compound, symmetry, functional, average distance from Ta to its 8 nearest neighbors [angstrom]
LiAgTa2Te6, "C2/m, No. 12", DFT-PBEsol, 2.891